DFT results

* MnFe<sub>2</sub>Sn<sub>3</sub> in Cmmm: r²SCAN net magnetization 0.78 T, spin polarization of the density of states at the Fermi level -14 %
* CsAuBr2F in I4/mmm: r²SCAN shifted to the HSE06 gap + SOC ordinary index n<sub>o</sub> at 589 nm (E ⊥ c) 0.60, n<sub>c</sub>(589 nm) 1.87
* Ba<sub>2</sub>Cd<sub>2</sub>O<sub>2</sub>SeS in P3m1: r²SCAN+rVV10 average Bader volume per Ba atom 26.5 Å³, average Bader volume per Cd atom 20.6 Å³, average Bader volume per O atom 18.1 Å³, average Bader volume per Se atom 33.4 Å³, average Bader volume per S atom 30.0 Å³
* Sr<sub>2</sub>MnPd<sub>3</sub>As<sub>4</sub> in P-4m2: r²SCAN fractional change in magnetic moment per fractional change in volume 0.42, bulk modulus of elasticity 86.1 GPa
* La<sub>3</sub>Mg<sub>7</sub>Zn<sub>4</sub> in C2/m: r²SCAN average La Bader charge 1.16 e, average Mg Bader charge 0.97 e, average Zn Bader charge -2.57 e
* ordered KBr<sub>0.5</sub>Cl<sub>0.5</sub> in R-3m: r²SCAN+rVV10 calculated band gap 5.2 eV
* barium hexafluoroplumbate in R-3: HSE calculated minimum vertical gap between the valence and conduction bands 5.51 eV, calculated energy gap including spin-orbit interaction 5.37 eV, calculated direct band gap with SOC 5.51 eV
* C<sub>12</sub>H<sub>10</sub>CuN<sub>2</sub>O<sub>6</sub> in Cc: r²SCAN+rVV10 elastic constant C<sub>46</sub> -0.6 GPa
* Rb<sub>3</sub>Ca<sub>2</sub>HgF<sub>9</sub> in P-3m1: r²SCAN distance to the convex hull 6 meV/atom, crystal binding energy relative to isolated atoms 4.19 eV atom⁻¹, crystal density 4.36 g/cm³, spin-orbit-corrected formation energy per atom -3.196 eV atom⁻¹
* PdAu<sub>2</sub>Sn<sub>3</sub> in R-3c: r²SCAN enthalpy of formation -0.3 eV atom⁻¹
* Ca<sub>2</sub>ZnIn<sub>5</sub> in I4/mmm: r²SCAN interband imaginary permittivity ε″ at 0.5 eV 100, interband imaginary permittivity ε″ at 0.75 eV 62, interband imaginary permittivity ε″ at 1 eV 65, interband imaginary permittivity ε″ at 1.25 eV 52, interband imaginary permittivity ε″ at 1.5 eV 34, interband imaginary permittivity ε″ at 2 eV 14
* NaInNpBr<sub>6</sub> in P-31c: r²SCAN+rVV10 shifted to the HSE06 gap RI (long-wavelength limit) 2.08, ε<sub>∞</sub> 4.32, 589 nm refractive index 1.62, birefringence Δn at long wavelengths 0.017, double refraction for 589 nm light 0.262, E<sub>onset</sub> (direct absorption, α = 1/μm) 1.66 eV
* Y<sub>6</sub>ZnSn<sub>2</sub> in P-62m: r²SCAN density of states at the Fermi level 0.52 per eV per atom
* ScHf<sub>2</sub>TaCo<sub>8</sub> in R3m: r²SCAN enthalpy of formation -0.2 eV atom⁻¹
* ZrNbCo in Fmmm: r²SCAN elastic constant C<sub>44</sub> 24.0 GPa, elastic constant C<sub>55</sub> 45.2 GPa, elastic constant C<sub>66</sub> 40.6 GPa
* HfV<sub>4</sub>W in F-43m: r²SCAN hafnium 5d occupation number per atom 3.1, occupied Hf 5d band centre relative to E<sub>F</sub> -1.40 eV, vanadium 3d occupation number per atom 4.0, occupied V 3d band centre relative to E<sub>F</sub> -1.14 eV, tungsten 5d occupation number per atom 5.0, occupied W 5d band centre relative to E<sub>F</sub> -1.46 eV
* TaPd<sub>2</sub>Pt in I-4m2: r²SCAN unscreened free-electron (Drude) plasma energy 4.51 eV, lowest unscreened intraband plasma energy over electric-field directions 4.45 eV, lowest-energy plasmon 23.70 eV, interband absorption onset energy 0.57 eV, solar absorptance of an opaque sample 47 %, luminous transmittance of a 10 nm thick film 17 %
* MgZn<sub>4</sub>Co<sub>6</sub>O<sub>16</sub> in Cm: r²SCAN+U effective mass of holes in the b direction 6.8 m₀, a-axis hole effective mass 10 m₀
* NSe<sub>2</sub> in P1: r²SCAN+rVV10 average Bader volume per N atom 18.8 Å³, average Bader volume per Se atom 32.4 Å³
* Fe4AlGe in Pmc21: r²SCAN nearest-neighbour Fe–Al distance 2.42 Å, nearest-neighbour Fe–Ge distance 2.44 Å, d<sub>NN</sub>(Fe–Fe) 2.48 Å
* YSc<sub>3</sub>C<sub>2</sub>S<sub>2</sub> in P3m1: r²SCAN modulus of rigidity 89.9 GPa, Young's modulus 218 GPa, Poisson's ratio (μ) 0.21, crystal density 3.97 g/cm³, bulk modulus of elasticity 127 GPa, elastic anisotropy index Aᵁ 0.05
* Eu3O4Br in Cmcm: r²SCAN K/G 2.81, speed of sound (longitudinal) 4.60 km/s, shear-wave speed c<sub>s</sub> 2.26 km/s, Debye-averaged speed of sound 2.54 km/s, characteristic Debye temperature Θ 286 K, minimal lattice thermal conductivity (k<sub>min</sub>) 0.73 W m-1 K-1
* CuFe2(AsO4)2(OH)2 in P-1: r²SCAN+U shifted to the HSE06 gap RI (long-wavelength limit) 1.85, ε<sub>∞</sub> 3.43, 589 nm refractive index 1.89, birefringence Δn at long wavelengths 0.063, double refraction for 589 nm light 0.072, ν<sub>d</sub> 29
* La<sub>2</sub>RhGa<sub>7</sub> in P-4m2: r²SCAN lightness in the CIE L*a*b* color space 83, a* (CIELAB colour) 0.00, b* 6, CIE 1976 a,b chroma 6
* La<sub>2</sub>Pd<sub>3</sub>InGe<sub>4</sub> in P-4m2: r²SCAN density of states at the Fermi level 0.34 per eV per atom
* BiSb<sub>2</sub>Se<sub>4</sub> in Cmcm: r²SCAN+rVV10 unscreened free-electron (Drude) plasma energy 3.16 eV, lowest unscreened intraband plasma energy over electric-field directions 2.72 eV, lowest-energy plasmon 16.90 eV, solar absorptance of an opaque sample 44 %, luminous transmittance of a 10 nm thick film 17 %, width of the hyperbolic region 0.04 eV
* ScRu<sub>2</sub>B<sub>3</sub> in Cmcm: r²SCAN interband imaginary permittivity ε″ at 0.5 eV 12, interband imaginary permittivity ε″ at 0.75 eV 18, interband imaginary permittivity ε″ at 1 eV 24, interband imaginary permittivity ε″ at 1.25 eV 21, interband imaginary permittivity ε″ at 1.5 eV 20, interband imaginary permittivity ε″ at 2 eV 23
* ordered Rb<sub>0.5</sub>K<sub>0.5</sub>FeI<sub>4</sub> in C2/m: r²SCAN+U+rVV10 effective mass of holes at 9° to the bc-plane normal 1.6 m₀, effective mass of holes in the b direction 2.5 m₀, effective mass of holes at 9° to the c-axis 6.5 m₀
* KTiI<sub>3</sub> in P1: r²SCAN+U+rVV10 ΔE to next VB (same spin) 0.00 eV, energy offset to the valence-band maximum of the other spin channel 0.06 eV
* TlCdHfF7 in Cmcm: r²SCAN thallium 6s occupation number per atom 1.9, occupied Tl 6s band center relative to the valence band maximum -1.20 eV, thallium 6p occupation number per atom 0.3, occupied Tl 6p band center relative to the valence band maximum -2.53 eV, cadmium 4d occupation number per atom 10, occupied Cd 4d band center relative to the valence band maximum -4.97 eV
* CeGdH2Br4 in P-6m2: HSE calculated band gap 3.9 eV
* Mg<sub>5</sub>Pd<sub>3</sub>Ag in P6<sub>3</sub>/mcm: r²SCAN ρλ along the worst axis 11.7 ×10⁻¹⁶ Ω m²